First-principles data

compound; case; functional; mean S–Ga distance over 2 neighbors of the defect S atom in a 64-site cell with one k-point [Å]
CuAu-type GaInAs2; substitutional S impurity at the As site adjacent to a vacancy on the As sublattice (S_{As}–V_{As}), ordered alloy with In and Ga on alternating (001) layers, whereas the actual alloy is largely random, charge 0, local symmetry C1; RPBE at r2SCAN's lattice; 2.439